{"compound": "amorphous Ga-Zn-O with Ga:Zn = 1:2", "system": "O atom (bonded to 2 Ga and 1 Zn; 3.53 Å from the defect) at interstitial H (charge +1; as a hydroxyl; nearest metals Ga at 2.4 Å, Zn at 2.5 Å, Zn at 2.6 Å, Ga at 2.8 Å and Zn at 3.1 Å)", "method": "DFT (r2SCAN)", "remark": "not checked against measurements; a learned potential made the glass; without the cell's charged background, about 0.2 eV higher per unit of positive charge; with the core hole its sign may differ", "O 1s BE shift (initial state only) vs. mean O BE of the defect-free film [eV]": 0.40, "initial-state ΔBE(O 1s) vs. the same atom without the defect [eV]": 0.02}
{"compound": "elementary step CH2N* + * → HCN* + H* on tetragonal MoSi2(112) with Si termination", "method": "harmonic transition-state theory on r2SCAN+rVV10//rev-vdW-DF2", "remark": "the same calculation in rev-vdW-DF2 missed its lab check on barriers; the surface itself rearranges; the barrier may be too low, as DFT didn't follow the whole path", "base-10 logarithm of the per-site reverse rate constant in s⁻¹ at 300 °C and unit coverages": 1.4}
{"compound": "quartz (SiO2)", "space_group": "#154", "system": "O_i-Zr_Si associate, charge +2, spin 1, about C1 symmetry, nucleus: O with 1 O at 1.22 Å and 1 Si at 1.91 Å, 1.22 Å from the atom with the most spin", "method": "DD-PBE0 on HSE06 geometries", "isotropic hyperfine parameter a for ¹⁷O [MHz]": -56.0, "uniaxial hyperfine constant b of the oxygen-17 nucleus (A∥ = a + 2b) [MHz]": 34.3, "¹⁷O quadrupolar coupling constant C_Q [MHz]": -10.4, "spin density integrated over the atom's Voronoi cell [electrons]": 0.705}
{"compound": "amorphous InGaZnO4", "system": "O atom (bonded to 2 In and 1 Zn; to 3 In and 1 Zn without the defect; 2.69 Å from the defect) at interstitial H (charge +1; as a hydroxyl; nearest metals Ga at 2.4 Å, In at 2.6 Å, Ga at 2.8 Å, Ga at 2.9 Å and Zn at 3.0 Å)", "method": "HSE06 on r2SCAN geometries", "remark": "such values missed their lab check; a learned potential made the glass; includes a lasting rearrangement of the glass", "nuclear quadrupole coupling constant C_Q of ¹⁷O [MHz]": 3.32}
{"compound": "4H-SiC(0001), with one H on each top Si atom", "system": "band of the rock of CH3 bonded to Si (the highest in wavenumber of 3 such; 3 modes per cell) at the reacting site after the step Si-H* + SiMe3(NMe2) → Si-SiMe3* + HNMe2, 1.0 nm² cell", "method": "DFT (PBEsol)", "remark": "the product may have lower forms", "harmonic freq. (intensity-weighted avg.) [cm^-1]": 820}
{"compound": "Ge", "space_group": "#227", "system": "carbon replacing germanium at the intrinsic stacking fault on the (111) plane, 0 charge state, referenced to the corresponding site in the bulk", "method": "HSE06 on r2SCAN geometries (VASP)", "remark": "not checked against measurements", "site energy at 0.4 Å from the fault center (hexagonal stacking) [eV]": 0.027, "site energy at 2.9 Å from the fault center (hexagonal stacking) [eV]": 0.052, "E_site at d = 3.7 Å from the fault center (cubic layer) [eV]": -0.008}
{"compound": "β-AuCd", "system": "relaxed using the r2SCAN functional", "method": "hybrid DFT (HSE06)", "remark": "the lattice has imaginary phonons at 295 K in one or more functionals", "average Fermi velocity [×10⁵ m/s]": 17.6}
{"compound": "bare monoclinic HfO2(001)", "system": "ordered monolayer of the amine C10H6F17N (R-NH2 → RNH2*, R = 1H,1H,2H,2H-perfluorodecyl), 3.79 molecules per nm², 1 per cell", "method": "rev-vdW-DF2", "remark": "not checked against measurements", "grafting energy per molecule from the vapour onto the ungrafted surface (favourable when negative) [eV]": -2.18, "reaction energy per unit area relative to the uncoated surface and gas-phase molecules (negative = favorable) [eV/nm²]": -8.3}